- In₇GaTe₈ [#5], neutral native gallium interstitial, 32-site supercell, all Δμ = 0 relative to the elemental phases: r2SCAN meta-GGA (remark: doubtful: it includes the strain energy of another functional's geometry) formation enthalpy 2.02 eV
- Si₄CGe₃ [#115], neutral missing carbon atom, 64-site supercell, all Δμ = 0 relative to the elemental phases: PET-MAD-S 1.6 (machine-learned potential) formation enthalpy 0.20 eV
- Ga₃Al₄BN₈ [#8], neutral native boron interstitial, 48-site supercell, all Δμ = 0 relative to the elemental phases: PET-OMat-S (machine-learned potential) formation enthalpy 2.34 eV
- Al2BP3 [Cm], neutral Al vacancy (site 2 of 4), 72-atom cell, from the pure elements: PET-OMat-S (machine-learned potential) formation enthalpy 3.70 eV
- AuCu₄Si [#12], neutral missing silicon atom, 24-site supercell, all Δμ = 0 relative to the elemental phases: r²SCAN+SOC (remark: doubtful: it includes the strain energy of another functional's geometry) formation enthalpy 0.20 eV
- Hf₃Si₃N₈ [#5], neutral missing silicon atom (site 2 of 2), 28-site supercell, all Δμ = 0 relative to the elemental phases: BLYP (remark: doubtful: it includes the strain energy of another functional's geometry) formation enthalpy 8.04 eV
- Sc2In2GaN5 [Immm], neutral F interstitial, 30-atom cell, from the pure elements: SevenNet-0 (machine-learned potential) formation enthalpy -0.52 eV
- Ge₃Si [#8], neutral missing germanium atom (site 2 of 12), 64-atom host supercell, Si-rich regime: SCAN (remark: doubtful: it includes the strain energy of another functional's geometry) formation enthalpy 2.56 eV